Computed values

Q: What does PBEsol on HSE06 geometries give for the (Si_{Zr}–Si_{Zr}) defect complex in monoclinic ZrO₂ (charge -1, spin 1/2, about C1 symmetry, nucleus: Si with 6 O at 1.78 to 1.87 Å, part of the defect, 3.31 Å from the atom with the most spin) (remark: this charge is never the stable one)?
A: The N↑ − N↓ in the atom's Voronoi cell is 0.014 electrons.

Task: estimate the DFT-HSE06 result for the point defect Cr_{Si} in sinoite (Si₂N₂O) (charge 0, spin 1, about C1 symmetry, nucleus: Si with 1 O at 1.62 Å and 3 N at 1.72 Å, 3.06 Å from the atom with the most spin).
Answer: N↑ − N↓ in the atom's Voronoi cell 0.007 electrons, PAW-sphere s spin population of the atom 0.002 electrons, atomic p spin population ρp (PAW sphere) 0.004 electrons and d-projected spin magnetization within the atom's PAW sphere 0.001 electrons

Task: estimate the r²SCAN on HSE06 geometries result for the (F_{O}–Si_{Hf}) defect complex in monoclinic HfO₂ (charge 0, spin 1/2, on the O site with 3 Hf at a mean 2.08 Å, about C1 symmetry, nucleus: Hf with 7 O at 2.03 to 2.24 Å, 3.48 Å from the atom with the most spin).
Answer: N↑ − N↓ in the atom's Voronoi cell 0.006 electrons

Task: estimate the DFT-HSE06 result for Cl on C's site next to interstitial F in 4H-SiC (P63mc) (4H polytype, charge +1, spin 1/2, on the hexagonal site of C, about C1 symmetry, nucleus: F with 1 Si at 1.75 Å, part of the defect, 2.81 Å from the atom with the most spin).
Answer: N↑ − N↓ in the atom's Voronoi cell 0.006 electrons

Q: What does r²SCAN on HSE06 geometries give for Hf on Al's site next to Hf on Al's site in wurtzite AlN (P63mc) (charge 0, spin 1, about Cs symmetry, nucleus: Hf with 5 N at 2.05 to 2.90 Å, part of the defect and with the most spin, mean of 2 alike) (remark: the ground state is unsure)?
A: The N↑ − N↓ in the atom's Voronoi cell is 0.543 electrons.

Task: estimate the DD-PBE0 on HSE06 geometries result for the (Zr_{Si}–Liᵢ) defect complex in quartz (SiO₂) (P3₂21, #154) (charge 0, spin 1/2, about C2 symmetry, nucleus: Zr with 4 O at 1.95 to 2.08 Å, part of the defect and with the most spin).
Answer: N↑ − N↓ in the atom's Voronoi cell 0.721 electrons

Q: What does r²SCAN on HSE06 geometries give for the (Mg_{C}–Hᵢ) defect complex in cubic diamond (C) (charge 0, spin 1/2, about Cs symmetry, nucleus: C with 4 C at 1.52 to 1.55 Å, 2.27 Å from the atom with the most spin, mean of 4 alike)?
A: The N↑ − N↓ in the atom's Voronoi cell is 0.029 electrons.

Q: What does r²SCAN on HSE06 geometries give for Ti on La's site in hexagonal La2O3 (P-3m1) (charge +2, spin 1/2, about Cs symmetry, nucleus: Ti with 4 O at 1.82 to 1.84 Å, part of the defect, 3.32 Å from the atom with the most spin)?
A: The N↑ − N↓ in the atom's Voronoi cell is -0.008 electrons.

Task: estimate the DFT-HSE06 result for the (Al_{Ge}–Si_{Ge}) defect complex in hexagonal GeO₂ (charge 0, spin 1/2, about C1 symmetry, nucleus: Si with 4 O at 1.60 to 1.63 Å, part of the defect, 3.48 Å from the atom with the most spin) (remark: HSE06, which gave the structure, may spread the hole too far).
Answer: N↑ − N↓ in the atom's Voronoi cell -0.001 electrons

Task: estimate the DD-PBE0 on HSE06 geometries result for the (La_{Hf}–Vac_{O}) defect complex in zircon-type HfSiO₄ (charge +2, spin 1/2, about C1 symmetry, nucleus: La with 7 O at 2.28 to 2.44 Å, part of the defect, 4.83 Å from the atom with the most spin) (remark: the defect's images may have set the spin's place).
Answer: N↑ − N↓ in the atom's Voronoi cell 0.004 electrons

Q: What does r²SCAN on HSE06 geometries give for the point defect Re_{Mg} in MgO (Fm3̄m, #225) (charge +1, spin 1, about D4h symmetry, nucleus: Re with 6 O at 2.06 to 2.13 Å, part of the defect and with the most spin)?
A: The N↑ − N↓ in the atom's Voronoi cell is 1.512 electrons.

Task: estimate the DD-PBE0 on HSE06 geometries result for the point defect Co_{Ti} in anatase TiO₂ (I4₁/amd, #141) (charge +1, spin 1, about Cs symmetry, nucleus: Ti with 6 O at 1.94 to 2.00 Å, 3.01 Å from the atom with the most spin) (remark: a lower, rearranged state exists).
Answer: N↑ − N↓ in the atom's Voronoi cell 0.002 electrons

Task: estimate the r²SCAN on HSE06 geometries result for the point defect Ga_{P} in cubic InP (F4̄3m, #216) (charge -1, spin 1/2, about C1 symmetry, nucleus: In with 1 Ga at 2.52 Å and 3 P at 2.58 to 2.59 Å, 2.52 Å from the atom with the most spin).
Answer: N↑ − N↓ in the atom's Voronoi cell 0.002 electrons

Task: estimate the PBEsol on HSE06 geometries result for interstitial vanadium in zinc-blende SiGe (an ordered alloy, charge +2, spin 3/2, about Td symmetry, nucleus: V with 4 Si at 2.51 Å and 6 Ge at 2.81 to 2.82 Å, part of the defect and with the most spin).
Answer: N↑ − N↓ in the atom's Voronoi cell 1.886 electrons

Task: estimate the r²SCAN on HSE06 geometries result for the (S_{Si}–Te_{Si}) defect complex in c-Si (charge +1, spin 1/2, about Cs symmetry, nucleus: Si with 1 S at 2.31 Å and 3 Si at 2.33 to 2.35 Å, with the most spin, mean of 2 alike) (remark: probably depends on the cell's size; sensitive to the k-mesh).
Answer: N↑ − N↓ in the atom's Voronoi cell 0.088 electrons

Task: estimate the r²SCAN on HSE06 geometries result for the point defect Sb_{Ga} in 3C-GaP (charge -1, spin 1/2, about C3v symmetry, nucleus: Ga with 4 P at 2.35 to 2.37 Å, 3.29 Å from the atom with the most spin, mean of 3 alike).
Answer: N↑ − N↓ in the atom's Voronoi cell 0.016 electrons

Task: estimate the DFT-HSE06 result for the (F_{O}–Ti_{Hf}) defect complex in HfZrO₄ (Pc, #7) (polar orthorhombic phase, Hf and Zr in alternate (001) planes, charge +2, spin 1/2, on the O site with 1 Hf and 2 Zr at a mean 2.11 Å, about C1 symmetry, nucleus: Ti with 6 O at 1.88 to 2.11 Å and 1 F at 2.44 Å, part of the defect, 2.1 Å from the atom with the most spin).
Answer: N↑ − N↓ in the atom's Voronoi cell -0.040 electrons, PAW-sphere s spin population of the atom -0.002 electrons, atomic p spin population ρp (PAW sphere) -0.003 electrons and d-projected spin magnetization within the atom's PAW sphere -0.039 electrons

Q: What does DD-PBE0 on HSE06 geometries give for the (C_{Ge}–N_{Ge}) defect complex in diamond-cubic Ge (at the measured lattice, charge -2, spin 1/2, about C1 symmetry, nucleus: Ge with 4 Ge at 2.45 to 2.53 Å, 2.53 Å from the atom with the most spin) (remark: probably depends on the cell's size)?
A: The N↑ − N↓ in the atom's Voronoi cell is 0.059 electrons.

Task: estimate the DD-PBE0 on HSE06 geometries result for the point defect Fe_{Y} in cubic Y₂O₃ (Ia3̄, #206) (charge -2, spin 3/2, on the Y site with 6 O at a mean 2.28 Å, about C1 symmetry, nucleus: Y with 6 O at 2.23 to 2.35 Å, 3.27 Å from the atom with the most spin).
Answer: N↑ − N↓ in the atom's Voronoi cell -0.063 electrons

Q: What does DFT-HSE06 give for a substitutional vanadium impurity at the B site in BN (F4̄3m, #216) (charge -1, spin 3/2, about C3v symmetry, nucleus: B with 4 N at 1.50 to 1.59 Å, 2.57 Å from the atom with the most spin, mean of 3 alike)?
A: The N↑ − N↓ in the atom's Voronoi cell is 0.018 electrons, the PAW-sphere s spin population of the atom is 0.002 electrons and the atomic p spin population ρp (PAW sphere) is 0.007 electrons.

Task: estimate the PBEsol on HSE06 geometries result for the (Hf_{Si}–Hf_{Si}) defect complex in beta-Si₃N₄ (charge -1, spin 1/2, about C1 symmetry, nucleus: Hf with 5 N at 1.98 to 2.79 Å, part of the defect and with the most spin, mean of 2 alike).
Answer: N↑ − N↓ in the atom's Voronoi cell 0.266 electrons